Calculated properties

Ti on Hf's site next to Y on Zr's site in HfZrO4 in Pc (polar orthorhombic phase, Hf and Zr in alternate (001) planes, charge 0, spin 1/2, about C1 symmetry, nucleus: O with 2 Hf at 2.07 to 2.12 Å, 1 Zr at 2.21 Å and 1 Y at 3.02 Å, 2.78 Å from the atom with the most spin) was studied in hybrid DFT (HSE06) (remark: a lower, rearranged state exists), where its smallest-magnitude principal value of the ¹⁷O hyperfine tensor equals -0.13 MHz, its oxygen-17 hyperfine interaction tensor eigenvalue with the middle absolute value equals -0.29 MHz, its principal component of A(¹⁷O) with the largest absolute value equals -13.8 MHz and its core spin-polarisation contribution to A_iso(¹⁷O) equals 3.73 MHz.
Within hybrid DFT (HSE06), interstitial O next to interstitial O in HfO2 in Pca21 (charge +1, spin 1/2, about C1 symmetry, nucleus: O with 1 O at 1.43 Å and 2 Hf at 2.07 to 2.11 Å, part of the defect, 2.54 Å from the atom with the most spin) (remark: this charge is never the stable one; the electron may be partly the host's own) is found to have a smallest-magnitude principal value of the ¹⁷O hyperfine tensor of 3.56 MHz, an oxygen-17 hyperfine interaction tensor eigenvalue with the middle absolute value of 4.05 MHz, a principal component of A(¹⁷O) with the largest absolute value of -8.25 MHz and a core spin-polarisation contribution to A_iso(¹⁷O) of 2.88 MHz.
Substitutional osmium on the zirconium site in m-zirconium(IV) oxide (charge +1, spin 3/2, about C1 symmetry, nucleus: O with 1 Os at 2.03 Å and 3 Zr at 2.19 to 2.35 Å, 2.03 Å from the atom with the most spin) was studied in hybrid DFT (HSE06), where its smallest-magnitude principal value of the ¹⁷O hyperfine tensor equals 2.29 MHz, its oxygen-17 hyperfine interaction tensor eigenvalue with the middle absolute value equals -5.46 MHz, its principal component of A(¹⁷O) with the largest absolute value equals -8.07 MHz and its core spin-polarisation contribution to A_iso(¹⁷O) equals 3.27 MHz.
Within hybrid DFT (HSE06), substitutional titanium on the hafnium site in hafnium(IV) silicate in I41/amd (charge -1, spin 1/2, about D2d symmetry, nucleus: O with 1 Si at 1.62 Å and 2 Hf at 2.12 to 2.25 Å, 4.05 Å from the atom with the most spin, mean of 8 alike) is found to have a smallest-magnitude principal value of the ¹⁷O hyperfine tensor of -0.02 MHz, an oxygen-17 hyperfine interaction tensor eigenvalue with the middle absolute value of -0.03 MHz, a principal component of A(¹⁷O) with the largest absolute value of -0.60 MHz and a core spin-polarisation contribution to A_iso(¹⁷O) of 0.02 MHz.
Substitutional molybdenum on the zinc site in zinc monoxide (charge +3, spin 1/2, about Cs symmetry, nucleus: O with 1 Mo at 1.79 Å and 2 Zn at 2.13 to 2.14 Å, 1.79 Å from the atom with the most spin) was studied in hybrid DFT (HSE06), where its smallest-magnitude principal value of the ¹⁷O hyperfine tensor equals 0.37 MHz, its oxygen-17 hyperfine interaction tensor eigenvalue with the middle absolute value equals 2.92 MHz, its principal component of A(¹⁷O) with the largest absolute value equals 7.65 MHz and its core spin-polarisation contribution to A_iso(¹⁷O) equals -4.30 MHz.
C on O's site next to Ca on Al's site in alpha-Al2O3 in R-3c (charge -1, spin 1, about C1 symmetry, nucleus: O with 4 Al at 1.85 to 2.01 Å, 2.63 Å from the atom with the most spin) was studied in hybrid DFT (HSE06), where its smallest-magnitude principal value of the ¹⁷O hyperfine tensor equals -8.21 MHz, its oxygen-17 hyperfine interaction tensor eigenvalue with the middle absolute value equals -8.45 MHz, its principal component of A(¹⁷O) with the largest absolute value equals -20.5 MHz and its core spin-polarisation contribution to A_iso(¹⁷O) equals 3.02 MHz.
B on Si's site next to S on O's site in α-quartz SiO2 in P3221 (charge +2, spin 1/2, about C1 symmetry, nucleus: O with 1 S at 1.58 Å and 1 Si at 1.74 Å, 1.58 Å from the atom with the most spin) was studied in hybrid DFT (HSE06), where its smallest-magnitude principal value of the ¹⁷O hyperfine tensor equals 9.80 MHz, its oxygen-17 hyperfine interaction tensor eigenvalue with the middle absolute value equals 10.6 MHz, its principal component of A(¹⁷O) with the largest absolute value equals -89.3 MHz and its core spin-polarisation contribution to A_iso(¹⁷O) equals 27.5 MHz.
A pair made of substitutional aluminum on the gallium site and substitutional zinc on the gallium site in beta-gallium sesquioxide (charge +1, spin 1, on the Ga site with 4 O at a mean 1.84 Å and the Ga site with 6 O at a mean 2.00 Å, about C1 symmetry, nucleus: O with 3 Ga at 1.87 to 2.03 Å, 3.91 Å from the atom with the most spin) was studied in hybrid DFT (HSE06), where its smallest-magnitude principal value of the ¹⁷O hyperfine tensor equals -7.51 MHz, its oxygen-17 hyperfine interaction tensor eigenvalue with the middle absolute value equals -7.60 MHz, its principal component of A(¹⁷O) with the largest absolute value equals -70.8 MHz and its core spin-polarisation contribution to A_iso(¹⁷O) equals 18.0 MHz.
Within hybrid DFT (HSE06), an oxygen–silicon divacancy in zirconium(IV) silicate in I41/amd (charge -3, spin 1/2, about Cs symmetry, nucleus: O with 1 Si at 1.63 Å and 2 Zr at 2.16 to 2.23 Å, 2.23 Å from the atom with the most spin) is found to have a smallest-magnitude principal value of the ¹⁷O hyperfine tensor of -4.86 MHz, an oxygen-17 hyperfine interaction tensor eigenvalue with the middle absolute value of -5.12 MHz, a principal component of A(¹⁷O) with the largest absolute value of -6.02 MHz and a core spin-polarisation contribution to A_iso(¹⁷O) of -0.43 MHz.
Within hybrid DFT (HSE06), substitutional ruthenium on the titanium site in antiferrodistortive strontium titanium trioxide (charge 0, spin 1, about C1 symmetry, nucleus: O with 1 Ti at 1.94 Å, 1 Ru at 1.99 Å and 4 Sr at 2.72 to 2.78 Å, 1.99 Å from the atom with the most spin) (remark: some of the distortion may be the host's own) is found to have a smallest-magnitude principal value of the ¹⁷O hyperfine tensor of 2.68 MHz, an oxygen-17 hyperfine interaction tensor eigenvalue with the middle absolute value of 4.49 MHz, a principal component of A(¹⁷O) with the largest absolute value of -8.80 MHz and a core spin-polarisation contribution to A_iso(¹⁷O) of 2.44 MHz.
Within hybrid DFT (HSE06), a pair made of a nitrogen-on-oxygen antisite and an oxygen-on-nitrogen antisite in sinoite (disilicon dinitride oxide) (charge -1, spin 1/2, about C1 symmetry, nucleus: O with 2 Si at 1.62 Å, 3.5 Å from the atom with the most spin) (remark: this charge is never the stable one) is found to have a smallest-magnitude principal value of the ¹⁷O hyperfine tensor of -5.91 MHz, an oxygen-17 hyperfine interaction tensor eigenvalue with the middle absolute value of -5.95 MHz, a principal component of A(¹⁷O) with the largest absolute value of -10.2 MHz and a core spin-polarisation contribution to A_iso(¹⁷O) of 0.81 MHz.
Within hybrid DFT (HSE06), substitutional bismuth on the titanium site in anatase titanium(IV) oxide (charge 0, spin 1/2, about D2d symmetry, nucleus: O with 2 Ti at 1.89 to 1.96 Å and 1 Bi at 2.11 Å, 2.11 Å from the atom with the most spin, mean of 4 alike) (remark: this charge is never the stable one) is found to have a smallest-magnitude principal value of the ¹⁷O hyperfine tensor of -47.6 MHz, an oxygen-17 hyperfine interaction tensor eigenvalue with the middle absolute value of -48.0 MHz, a principal component of A(¹⁷O) with the largest absolute value of -87.6 MHz and a core spin-polarisation contribution to A_iso(¹⁷O) of 10.4 MHz.
Substitutional technetium on the germanium site in argutite (germanium(IV) oxide) (charge +1, spin 1, about C2h symmetry, nucleus: O with 1 Tc at 1.91 Å and 2 Ge at 1.91 to 1.95 Å, 1.91 Å from the atom with the most spin, mean of 2 alike) was studied in hybrid DFT (HSE06) (remark: the ground state is unsure), where its smallest-magnitude principal value of the ¹⁷O hyperfine tensor equals -0.78 MHz, its oxygen-17 hyperfine interaction tensor eigenvalue with the middle absolute value equals -2.13 MHz, its principal component of A(¹⁷O) with the largest absolute value equals 4.26 MHz and its core spin-polarisation contribution to A_iso(¹⁷O) equals 1.70 MHz.
Hg on Sn's site in rutile SnO2 in P42/mnm (charge -1, spin 1/2, about C2h symmetry, nucleus: O with 3 Sn at 2.05 to 2.08 Å, 4.69 Å from the atom with the most spin, mean of 2 alike) was studied in hybrid DFT (HSE06), where its smallest-magnitude principal value of the ¹⁷O hyperfine tensor equals -5.41 MHz, its oxygen-17 hyperfine interaction tensor eigenvalue with the middle absolute value equals -5.43 MHz, its principal component of A(¹⁷O) with the largest absolute value equals -14.9 MHz and its core spin-polarisation contribution to A_iso(¹⁷O) equals 2.45 MHz.
Substitutional manganese on the gallium site in indium gallium zinc oxide in P2/m (Ga and Zn ordered in rows, charge -1, spin 5/2, about Cs symmetry, nucleus: O with 1 Mn at 2.08 Å and 3 In at 2.15 to 2.18 Å, 2.08 Å from the atom with the most spin) was studied in hybrid DFT (HSE06), where its smallest-magnitude principal value of the ¹⁷O hyperfine tensor equals -7.14 MHz, its oxygen-17 hyperfine interaction tensor eigenvalue with the middle absolute value equals -7.23 MHz, its principal component of A(¹⁷O) with the largest absolute value equals -9.56 MHz and its core spin-polarisation contribution to A_iso(¹⁷O) equals 0.71 MHz.
A pair made of substitutional aluminum on the magnesium site and substitutional titanium on the magnesium site in magnesium monoxide (charge 0, spin 3/2, about C2v symmetry, nucleus: O with 6 Mg at 2.09 to 2.11 Å, 3.63 Å from the atom with the most spin, mean of 4 alike) was studied in hybrid DFT (HSE06), where its smallest-magnitude principal value of the ¹⁷O hyperfine tensor equals -3.58 MHz, its oxygen-17 hyperfine interaction tensor eigenvalue with the middle absolute value equals -3.61 MHz, its principal component of A(¹⁷O) with the largest absolute value equals -4.53 MHz and its core spin-polarisation contribution to A_iso(¹⁷O) equals 0.01 MHz.